PbHf3Se8 (No. 65), +1.5% strain along the [010] axis, no transverse cell relaxation by PBEsol (remark: doubtful) → density of electronic states g(E) within roughly 0.4 eV on either side of the Fermi level 0.441 states/eV per atom
ZnCl2, sheet, -1% biaxial strain in its plane by PBE → frequency of the lowest Γ-point optical mode (negative values denote imaginary frequencies) 113.0 cm-1
PbSnSSe (No. 160), (0001)-plane biaxial strain: +2% by optB88-vdW → volume per atom 29.0 Å^3/atom
Hf4Ti2CN5 (P-3m1) by PET-OMAD-S (machine-learned potential) → frequency of the lowest Γ-point optical mode (negative values denote imaginary frequencies) 53.29 cm-1